DFT results

* MnPd$_2$ (space group I4/mmm, No. 139): r²SCAN largest atomic moment 4.07 μB, magnetisation 0.00 T, size of the spin polarisation at Fermi level 0.00 %, lead of parallel spins over the best other order -148 meV per magnetic atom; vs observed: MnPd2 (orthorhombic, Pnma): ordered moment 4 μB (powder, for Mn, sample with 32 at% Mn, neutron diffraction)